Calculated properties

According to r²SCAN, Tl2InN3O6 (C2) has a mean distance from Tl to its 10 nearest neighbours of 3.054 Å and a mean distance from In to its 10 nearest neighbours of 3.050 Å.